DFT results

monoclinic HfO₂, phosphorus replacing oxygen (PO), charge 0, spin 1/2, on the O site with 3 Hf at a mean 2.08 Å, about C1 symmetry, nucleus: O with 3 Hf at 2.02 to 2.25 Å, 2.63 Å from the atom with the most spin by PBEsol on HSE06 geometries (remark: this charge is never the stable one) -> isotropic ¹⁷O hyperfine coupling a -12.6 MHz, axial ¹⁷O hyperfine coupling b (A∥ = a + 2b) -10.6 MHz, quadrupole coupling eQVzz/h of ¹⁷O 0.39 MHz, net spin on the atom (in its Voronoi cell) 0.070 electrons
alpha-quartz SiO2 (P3221), C on Si's site next to a vacancy of Si, charge -3, spin 1/2, about C1 symmetry, nucleus: O with 2 Si at 1.59 to 1.64 Å, 4.84 Å from the atom with the most spin by DD-PBE0 on HSE06 geometries (remark: HSE06, which gave the structure, may spread the hole too far) -> isotropic ¹⁷O hyperfine coupling a -10.9 MHz, axial ¹⁷O hyperfine coupling b (A∥ = a + 2b) -1.87 MHz, quadrupole coupling eQVzz/h of ¹⁷O -5.53 MHz, net spin on the atom (in its Voronoi cell) 0.010 electrons
α-Al₂O₃, fluorine replacing oxygen (FO), charge 0, spin 1/2, about C2 symmetry, nucleus: O with 4 Al at 1.82 to 2.03 Å, 1.99 Å from the atom with the most spin, mean of 2 alike by r2SCAN on HSE06 geometries (remark: this charge is never the stable one; in a test radical the isotropic part was over 25% off the all-electron value) -> isotropic ¹⁷O hyperfine coupling a -158 MHz, axial ¹⁷O hyperfine coupling b (A∥ = a + 2b) -9.80 MHz
cubic Y2O3 (Ia-3), vacancy of Y, charge +2, spin 3/2, on the Y site with 6 O at a mean 2.28 Å, about C2 symmetry, nucleus: O with 4 Y at 2.28 to 2.31 Å, 6.05 Å from the atom with the most spin, mean of 2 alike by DD-PBE0 on HSE06 geometries (remark: the state is in doubt; the ground state is unsure) -> isotropic ¹⁷O hyperfine coupling a -0.99 MHz, axial ¹⁷O hyperfine coupling b (A∥ = a + 2b) -0.98 MHz, quadrupole coupling eQVzz/h of ¹⁷O 0.95 MHz, net spin on the atom (in its Voronoi cell) 0.015 electrons
ordered Hf₀.₅Zr₀.₅O₂ (No. 7), gallium replacing hafnium (GaHf), polar orthorhombic phase, Hf and Zr in alternate (001) planes, charge +1, spin 1, about C1 symmetry, nucleus: O with 1 Hf at 2.05 Å and 2 Zr at 2.05 to 2.17 Å, 2.77 Å from the atom with the most spin by DD-PBE0 on HSE06 geometries (remark: a lower, rearranged state exists) -> isotropic ¹⁷O hyperfine coupling a -4.12 MHz, axial ¹⁷O hyperfine coupling b (A∥ = a + 2b) -3.33 MHz, quadrupole coupling eQVzz/h of ¹⁷O -1.51 MHz, net spin on the atom (in its Voronoi cell) 0.037 electrons
InGaZnO₄ (No. 10), zinc on the gallium site (ZnGa), Ga and Zn ordered in rows, charge +1, spin 1, about Cs symmetry, nucleus: O with 2 Ga at 1.91 to 2.15 Å and 2 Zn at 1.97 to 2.01 Å, 2.61 Å from the atom with the most spin, mean of 2 alike by PBEsol on HSE06 geometries -> isotropic ¹⁷O hyperfine coupling a -2.27 MHz, axial ¹⁷O hyperfine coupling b (A∥ = a + 2b) -4.74 MHz, net spin on the atom (in its Voronoi cell) 0.057 electrons
rutile GeO₂ (No. 136), vacancy–hydrogen complex (V_Ge–Hᵢ), charge -2, spin 1/2, about Cs symmetry, nucleus: O with 3 Ge at 1.87 to 1.91 Å, 2.66 Å from the atom with the most spin, mean of 2 alike by PBEsol on HSE06 geometries -> isotropic ¹⁷O hyperfine coupling a -0.74 MHz, axial ¹⁷O hyperfine coupling b (A∥ = a + 2b) -5.10 MHz, quadrupole coupling eQVzz/h of ¹⁷O 7.11 MHz, net spin on the atom (in its Voronoi cell) 0.029 electrons
anatase TiO2 (I41/amd), N on O's site, charge 0, spin 1/2, about C2v symmetry, nucleus: O with 3 Ti at 1.92 to 2.00 Å, 2.52 Å from the atom with the most spin, mean of 2 alike by DFT-HSE06 (remark: this charge is never the stable one) -> isotropic ¹⁷O hyperfine coupling a -1.71 MHz, axial ¹⁷O hyperfine coupling b (A∥ = a + 2b) -2.23 MHz, quadrupole coupling eQVzz/h of ¹⁷O -1.25 MHz, field-gradient asymmetry η 0.46, net spin on the atom (in its Voronoi cell) 0.014 electrons, net p spin on the atom (in its PAW sphere) 0.013 electrons
ZnO, copper replacing zinc (CuZn), charge 0, spin 1/2, about Cs symmetry, nucleus: O with 1 Cu at 1.89 Å and 3 Zn at 1.99 Å, 1.89 Å from the atom with the most spin by DFT-HSE06 (remark: its structure isn't quite that of the measured centre) -> isotropic ¹⁷O hyperfine coupling a -42.3 MHz, axial ¹⁷O hyperfine coupling b (A∥ = a + 2b) -17.5 MHz, quadrupole coupling eQVzz/h of ¹⁷O -1.81 MHz, field-gradient asymmetry η 0.02, net spin on the atom (in its Voronoi cell) 0.099 electrons, net s spin on the atom (in its PAW sphere) 0.005 electrons
monoclinic ZrO₂ (No. 14), fluorine–hydrogen complex (Fᵢ–Hᵢ), charge +1, spin 1/2, about C1 symmetry, nucleus: O with 1 F at 2.14 Å, 3 Zr at 2.19 to 2.23 Å and 1 O at 2.25 Å, with the most spin by DFT-HSE06 -> isotropic ¹⁷O hyperfine coupling a -63.1 MHz, axial ¹⁷O hyperfine coupling b (A∥ = a + 2b) -116 MHz, quadrupole coupling eQVzz/h of ¹⁷O -11.7 MHz, field-gradient asymmetry η 0.18, net spin on the atom (in its Voronoi cell) 0.728 electrons, net s spin on the atom (in its PAW sphere) 0.013 electrons